Computed values

compound & symmetry & case & theory & remark & result & lab value \\
\hline
RuCoNi & I4mm, tetragonal & - & DFT (PBEsol) & - & crystal density 10.66 g cm⁻³; mean nearest-neighbour distance 2.478 Å; cell length a 2.552 Å; lattice constant c 10.47 Å; mean distance between the ruthenium site and the 12 closest atoms 2.536 Å & - \\
TaNbO5 & I4mm, tetragonal & - & DFT (PBE) & - & average volume per atom 19.0 Å^3/atom & - \\
TiZrCrN3 & I4mm, tetragonal & - & DFT (PBE) & doubtful: differences from other cells or methods may come from unequal k-meshes, smearings or other settings & maximum local spin moment 2.096 μ_B & - \\
MoNiSi & F-43m & - & SevenNet-0 (machine-learned potential) & - & ΔH_f -0.13 eV/atom & - \\
Mo4S3Se4Te & Cm, monoclinic & -0.8% uniaxial deformation along [010] & PET-MAD-S 1.6+D3(BJ) (machine-learned potential) & - & elastic strain energy 0.634 meV atom⁻¹; uniaxial stress σ (positive in tension) -1.307 GPa & - \\
Cd2SSe & P4/mmm & +2% biaxial strain in the (001) plane & DFT (PBEsol) & - & elastic strain energy 6.471 meV atom⁻¹; average in-plane stress (tensile positive) 2.539 GPa & - \\
CuPt-ordered Ga0.5Al0.5As & - & - & GFN1-xTB (tight binding) & - & G_H 28.98 GPa; Hill-averaged Young's modulus 75.11 GPa; ν (Hill average) 0.296; Vickers hardness predicted by an empirical model 4.376 GPa; longitudinal sound velocity v_l (polycrystalline) 4.722 km/s; transverse wave speed c_T in a polycrystalline solid 2.542 km/s & - \\
cadmium metastannate & R32, rhombohedral & - & DFT (PBEsol) & doubtful & hole conductivity effective mass (directional harmonic mean) 1.682 mₑ & - \\
MgCd2ZnTe4 & P3m1, trigonal & - & SevenNet-l3i5 (machine-learned potential) & - & G_H 12.50 GPa; Hill-averaged Young's modulus 33.57 GPa; stiffness matrix element C11 51.95 GPa; stiffness matrix element C12 29.19 GPa; stiffness matrix element C13 23.62 GPa; stiffness matrix element C33 62.85 GPa & - \\
Y2CaSe4 & Fd-3m, cubic & - & MACE-MPA-0 (machine-learned potential) & - & ΔH_f -1.89 eV/atom & - \\
Ga2O2Se & I4/mmm, tetragonal & - & rSCAN & - & N(E) within ~0.2 eV of E_F 0.166 states/eV per atom & - \\
KBiNb2O6 & Fm-3m, cubic & - & MACE-MPA-0 (machine-learned potential) & - & bulk elastic modulus 157 GPa & - \\
Ru4C3Si & R3, rhombohedral & - & r2SCAN meta-GGA & - & average volume per atom 11.9 Å^3/atom & - \\
sodium iodide & Fm-3m, cubic & +0.8% equibiaxial strain in (110) & DFT-LDA & - & calculated VBM–CBM gap 3.84 eV & unstrained NaI (rock salt, Fm-3m): band gap 5.9 eV (mostly low-temperature values) \\
CuGaBr4 & P2/m & - & PET-OMAD-S+D3(BJ) (machine-learned potential) & - & bulk elastic modulus 28 GPa & - \\
Ni7Ge2Si2 & P3m1, trigonal & under 6 GPa & PET-OMat-S (machine-learned potential) & - & average volume per atom 11.6 Å^3/atom & - \\